Formula  Space group  System  Theory  Remark  Result
α-Al2O3  R-3c  Ge on Al's site next to Zn on Al's site, charge +1, spin 1/2, about C1 symmetry, nucleus: O with 4 Al at 1.86 to 1.98 Å, 4.62 Å from the atom with the most spin  r2SCAN on HSE06 geometries  in a test radical the isotropic part was over 25% off the all-electron value  Fermi contact hyperfine coupling a_iso of ¹⁷O -5.24 MHz; ¹⁷O dipolar hyperfine coupling T (A∥ = a_iso + 2T) -5.97 MHz
monoclinic HfO2  P21/c  In on Hf's site next to Ta on Hf's site, charge -1, spin 1/2, about C1 symmetry, nucleus: O with 3 Hf at 2.16 to 2.25 Å and 1 Ta at 2.17 Å, 2.17 Å from the atom with the most spin  DD-PBE0 on HSE06 geometries  -  Fermi contact hyperfine coupling a_iso of ¹⁷O 1.29 MHz; ¹⁷O dipolar hyperfine coupling T (A∥ = a_iso + 2T) -3.99 MHz; nuclear quadrupole coupling constant of ¹⁷O -1.05 MHz; N↑ − N↓ in the atom's Voronoi cell 0.042 electrons
HfSiO4  I41/amd  Y on Hf's site next to a vacancy of O, charge 0, spin 1/2, about Cs symmetry, nucleus: O with 1 Si at 1.62 Å and 2 Hf at 2.22 to 2.24 Å, 1.62 Å from the atom with the most spin  r2SCAN on HSE06 geometries  this charge is never the stable one; in a test radical the isotropic part was over 25% off the all-electron value  Fermi contact hyperfine coupling a_iso of ¹⁷O -60.5 MHz; ¹⁷O dipolar hyperfine coupling T (A∥ = a_iso + 2T) -14.4 MHz
monoclinic ZrO2  P21/c  C on O's site next to Mg on Zr's site, charge -1, spin 1/2, on the O site with 3 Zr at a mean 2.09 Å, about C1 symmetry, nucleus: O with 3 Zr at 2.04 to 2.13 Å, 2.81 Å from the atom with the most spin  DFT-HSE06  this charge is never the stable one  Fermi contact hyperfine coupling a_iso of ¹⁷O -4.47 MHz; ¹⁷O dipolar hyperfine coupling T (A∥ = a_iso + 2T) -1.41 MHz; N↑ − N↓ in the atom's Voronoi cell 0.008 electrons; spin-up minus spin-down s occupation in the atom's PAW sphere 0.001 electrons; spin-up minus spin-down p occupation in the atom's PAW sphere 0.005 electrons
hafnium zirconate (HfZrO4)  Pc  Al–W defect pair (AlZr–WHf), polar orthorhombic phase, Hf and Zr in alternate (001) planes, charge +2, spin 1/2, about C1 symmetry, nucleus: O with 1 W at 1.97 Å and 2 Zr at 2.09 to 2.39 Å, 2.7 Å from the atom with the most spin  DD-PBE0 on HSE06 geometries  -  Fermi contact hyperfine coupling a_iso of ¹⁷O -7.31 MHz; ¹⁷O dipolar hyperfine coupling T (A∥ = a_iso + 2T) -7.30 MHz; nuclear quadrupole coupling constant of ¹⁷O -3.50 MHz; N↑ − N↓ in the atom's Voronoi cell 0.041 electrons